Formula  Case  Theory  Remark  Result
bare Si0.5Ge0.5(100), with buckled dimers (p(2×2)) versus amorphous SiO2 with 4.1 OH per nm²  initial uptake of PCl3 with no inhibitor, P_prec = 10 Pa  transition-state theory on r2SCAN+rVV10 (no better than guessing on published processes)  this method missed its lab check on sticking probabilities; first steps on ideal surfaces, not a film's selectivity; one patch of a glass that a learned potential made; the slab has a lower form; this approach missed its lab check on selectivity; uptake on bare SiGe may be too high  log10 of the uptake rate on bare SiGe over that on SiO2 (400 °C) 10.3; log10 of the uptake rate on bare SiGe over that on SiO2 (500 °C) 9.4; log10 of the uptake rate on bare SiGe over that on SiO2 (600 °C) 8.1
3C-SiC (F-43m) with P on 1.56% of the C sites (7.6×10²⁰ cm⁻³)  periodic array of neutral dopants, at the undoped r2SCAN lattice, no spin-orbit coupling  LAK on r2SCAN geometries  the same calculation in HSE06 missed its lab check  ε_F − ε_v 2.439 eV; electron optical effective mass 0.350 m_e; ħω_p 1.73 eV